Computed values

| compound | space group | system | theory | net spin within the atom's Voronoi cell [electrons] |
|---|---|---|---|---|
| diamond cubic Si | Fd-3m | Ga on Si's site next to a vacancy of Si, charge -1, spin 1, about C3v symmetry, nucleus: Si with 3 Si at 2.37 Å, with the most spin, mean of 3 alike | r2SCAN on HSE06 geometries | 0.380 |